| Compound | Symmetry | experiment | Theory | Remark | Result |
|---|---|---|---|---|---|
| Ca₂PbI₆ | P3̄1m, No. 162 | - | r²SCAN | - | r2SCAN high-frequency relative permittivity 4.41 |
| LiCaAl₄ | R3̄m, No. 166 | - | anisotropic Eliashberg theory in PBEsol | - | superconducting transition temperature from anisotropic Eliashberg theory 2.3 K |
| Ba2MgMoN4 | P3121 | - | a learned potential, on a structure that the potential relaxed and DFT didn't | - | equilibrium volume V_0 from ML force field relaxation only (no DFT relaxation) 18.17 Å3/atom; E_f (MLIP energy and geometry, not DFT-relaxed) -0.930 eV per atom; ML-potential decomposition energy (negative if stable, structure relaxed by the potential and not by DFT) -14 meV/atom |
| PbSc₂Br₆Cl₂ | P2, No. 3 | - | rev-vdW-DF2 | - | cell volume per atom 31.4 Å3/atom |
| ThMn₂Al₃ | P6/mmm, No. 191 | - | r²SCAN | - | rms group velocity of electrons at the Fermi energy 4.93 10⁵ m/s; majority-minus-minority spin difference in the squared Drude plasma frequency Δ(ω_p²) 3.8 eV² |
| TlInTe₂ | R3̄m, No. 166 | - | r²SCAN | - | ΔE_f -0.41 eV per atom |
| LiInTeI₂ | Pmmn, No. 59 | - | r2SCAN+rVV10 | - | cell volume per atom 32.5 Å3/atom |
| R-Nb2O5 | C2/m | Nb2O5 (phase not stated): formation enthalpy -463.2 kcal/mol (298 K) | r2SCAN+rVV10 | - | ΔE_f -2.90 eV per atom |
| Li6Pt7Al16 | Fm-3m | - | r2SCAN, for the best-conducting or the mean polarisation | above a zero of ε1 at 1.84 eV that is too damped to count | lowest plasmon energy ħω_p (highest-conductivity or averaged polarization) 17.21 eV |
| Li₃AgTe₄ | Pnma, No. 62 | - | r2SCAN+rVV10 | - | ΔE_f -0.64 eV per atom |
| ordered Hf₀.₅Ti₀.₅S₂ | P3̄m1, No. 164 | - | r2SCAN+D4 | - | ΔE_f -1.64 eV per atom |
| LiNiAlSi | F4̄3m, No. 216 | - | r²SCAN | - | r2SCAN resistivity of a square wire of width 8 nm at room temperature 33.7 micro-ohm cm |
| Ta₂CrRu | Fm3̄m, No. 225 | - | r²SCAN | - | cell volume per atom 15.2 Å3/atom |
| ZnAlAsSe | Pmm2 | - | r²SCAN | - | effective mass of electrons 0.20 m_e |
| Ca₃MgNb₂O₉ | P3c1, No. 158 | - | r²SCAN | - | net magnetic moment μ 0.00 μ_B/atom |
| LiLaSb₂ | P4/nmm, No. 129 | - | PBEsol | - | ρ_ph(300 K) along the most conductive axis 20.56 micro-ohm cm; resistivity anisotropy ρ_max/ρ_min 16.05; 300 K nanowire resistivity for a square cross section 8 nm on a side 43.2 micro-ohm cm |
| KHf₂S₄ | P2/m, No. 10 | - | r2SCAN+rVV10 | - | net magnetic moment μ 0.00 μ_B/atom |
| ordered Sr₀.₅Ca₀.₅Tl₂In | I4/mmm, No. 139 | - | r²SCAN | - | flat-surface solar absorptance 16 %; plasmonic quality factor −ε_1/ε_2 at 532 nm 2.29; reflectance R at λ = 532 nm 83 %; visible light transmittance of a film 10 nm thick 32 %; ΔR between polarizations at 532 nm 1 points |
| LiCaBi | Pnma | - | r2SCAN, of the electrons alone, at long wavelengths | - | Δn 0.063; real part of the refractive index 3.244 |
| MoS₃ | P1̄, No. 2 | - | HSE06+D3 | - | computed electronic band gap 0.00 eV |
| SrMn₂N₂ | P3̄m1, No. 164 | - | r2SCAN, averaged at 300 K | - | avg. m_h* 0.77 m_e |
| Li₂PtH₆ | Fm3̄m, No. 225 | - | r²SCAN | - | m_h* along the heaviest direction 0.69 m_e; hole density-of-states effective mass 4.66 m_e; splitting between the top two valence bands at the VBM 0.93 eV; smallest energy separation to the next band among states near the valence band maximum 0.27 eV; N_v*K* (holes) 17.6 |
| CoAlO₃ | R3c, No. 161 | - | r²SCAN | - | density 5.24 g/cm³; energy relative to the most stable decomposition products 12 meV/atom; cohesive energy E_c 5.67 eV per atom |
| Na₂BrO(ClO₂) | Pm, No. 6 | - | r²SCAN | - | density 2.66 g/cm³; energy relative to the most stable decomposition products 381 meV/atom; cohesive energy E_c 2.65 eV per atom |